Simulation summary

orthorhombic TlPb$_{2}$BiTeSe$_{3}$ (Pmmm, #47) by r2SCAN+rVV10 -> density 8.31 g/cm³, cohesive energy 3.15 eV/atom, states at Fermi level 0.198 per eV per atom
Li3ScNi2 (Pm) by DFT-r2SCAN -> density 3.00 g/cm³, energy above competing phases 33 meV/atom, cohesive energy 3.22 eV/atom, states at Fermi level 0.53 per eV per atom